First-principles data

r²SCAN+D3(BJ)-ATM predicts that a (100)-oriented surface of La-Cu-Sn compound La3Cu2Sn2 (Immm, no. 71) (film thickness 8.8 Å) has a WF of 3.14 eV.

PBEsol gives a (001)-oriented surface of Ni-Cu-Al compound NiCuAl (Cmcm, no. 63) (film thickness 5.7 Å) a WF of 4.77 eV.

PBEsol gives the (100) surface of MgSn2Sb2 (Cmc21) (9.5 Å film) a WF of 3.95 eV.

HSE06 predicts that a (010)-oriented honeycomb lithium iridate surface (film thickness 4.2 Å) (remark: doubtful: this k-mesh is coarse for a metal) has a WF of 4.64 eV.

BEEF-vdW predicts that a (001)-oriented surface of Mo-Rh compound MoRh2 (Pnma, no. 62) (film thickness 8.2 Å) has a WF of 4.44 eV.

HSE06 predicts that a (100)-oriented surface of Au-Cu-Zn compound AuCuZn2 (Pmmn, no. 59) (film thickness 4.4 Å) has a WF of 4.53 eV.

r²SCAN+rVV10 gives an ultrathin sheet of niobium molybdenum sulfide NbMoS4 (Cm, no. 8) (thickness of 2 layers) a WF of 6.23 eV.

HSEsol+SOC predicts that a (010)-oriented surface of barium copper silicide BaCu2Si (Pmmn, no. 59) (film thickness 13.1 Å) has a WF of 2.92 eV.